First-principles data

USeS (Pnma) by r2SCAN meta-GGA -> heat of formation -1.73 eV atom⁻¹
ZnNi₄O₆ (zinc nickel oxide) (Cmcm, orthorhombic) by r²SCAN+U -> volume magnetization μ0M 0.23 T, DOS spin polarization at EF 98 %
CrNiAl₁₂ intermetallic (Amm2, orthorhombic) by r2SCAN meta-GGA -> average volume per atom 15.1 Å³/atom
C₈H₉NO₉Zn (P1̄, triclinic) by r²SCAN+rVV10 -> number of 2p electrons per carbon atom in filled states 2.5, band center ε_2p − E_VBM of occupied C states -4.63 eV, number of 2p electrons per oxygen atom in filled states 4.8, band center ε_2p − E_VBM of occupied O states -3.39 eV